Calculated properties

crystal & symmetry & theory & result \\
\hline
LuBaSi4N7 & P63mc & r²SCAN & average electron effective mass 0.49 mₑ \\
SnV3Ta2 & P63/mmc & r²SCAN & plasma energy 2.80 eV; rms electron group velocity at E_F 1.94 ×10⁵ m/s; resistivity–mean free path product (ρλ) 13.5 ×10⁻¹⁶ Ω m²; ω_p,min 2.69 eV; ω_p,max 3.00 eV; best-axis ρλ 12.5 ×10⁻¹⁶ Ω m² \\
Ir2La2Ge2C & C2/m & r²SCAN & plasma energy 3.06 eV; rms electron group velocity at E_F 3.38 ×10⁵ m/s; resistivity–mean free path product (ρλ) 19.7 ×10⁻¹⁶ Ω m²; ω_p,min 2.36 eV; ω_p,max 3.55 eV; best-axis ρλ 16.5 ×10⁻¹⁶ Ω m² \\
Ti2Ca2SrO7 & P42/mnm & r²SCAN & unsigned quadrupole coupling constant (QCC) of Ca 2.13 MHz; highest Ca NQR frequency 0.423 MHz; main component V_zz of the EFG tensor at Ti -1.24 ×10²¹ V/m²; asymmetry parameter η of the Ti EFG tensor 0.91; unsigned quadrupole coupling constant (QCC) of Ti 7.43 MHz; highest Ti NQR frequency 1.45 MHz \\
HfZrGe2 & R-3m & r²SCAN & main component V_zz of the EFG tensor at Hf -0.47 ×10²¹ V/m²; asymmetry parameter η of the Hf EFG tensor 0.00; unsigned quadrupole coupling constant (QCC) of Hf 38.1 MHz; highest Hf NQR frequency 8.17 MHz; main component V_zz of the EFG tensor at Zr 0.26 ×10²¹ V/m²; asymmetry parameter η of the Zr EFG tensor 0.00 \\
AlNiBa & P213 & r²SCAN & optical reflectivity R at 450 nm 46 %; optical reflectivity R at 550 nm 53 %; optical reflectivity R at 633 nm 56 %; optical reflectivity R at 650 nm 55 % \\
CrGaAsO6 & P42nm & r2SCAN+U & E_hull 36 meV per atom; density ρ 5.71 g/cm3 \\
HfCoLa2O6 & P21/c & r2SCAN+U & electron effective mass along [010] 16 mₑ; m_e* (20° from a*) 45 mₑ \\